Calculated properties

phonons at Γ and the response to a field (r2SCAN+rVV10) run on trigonal molybdenum sulfide selenide [P-3m1, #164] finished: static permittivity, as AMSET was given it = 12.6, polar phonon's effective energy = 36 meV